Computed values

BEEF-vdW run on Ag2 O7 Sb1 Te1 in #74, compare: mixture finished: formation energy calculated with the BEEF-vdW functional = -0.729 eV/atom, BEEF-vdW ensemble spread in E_form = 0.157 eV/atom, uncertainty in the energy above the competing-phase mixture = 58 meV/atom, proportion of ensemble members predicting it to be more stable than the competing-phase mixture = 11 %
BEEF-vdW run on LaAlF6 in R-3, compare: mixture finished: formation energy calculated with the BEEF-vdW functional = -3.909 eV/atom, BEEF-vdW ensemble spread in E_form = 0.300 eV/atom, uncertainty in the energy above the competing-phase mixture = 13 meV/atom, proportion of ensemble members predicting it to be more stable than the competing-phase mixture = 0.0 %
BEEF-vdW run on Cl4 Cs2 Pd1 in #139, compare: mixture (remark: relaxed again to a volume 12% larger than its try's) finished: formation energy calculated with the BEEF-vdW functional = -1.556 eV/atom, BEEF-vdW ensemble spread in E_form = 0.136 eV/atom, uncertainty in the energy above the competing-phase mixture = 64 meV/atom, proportion of ensemble members predicting it to be more stable than the competing-phase mixture = 86 %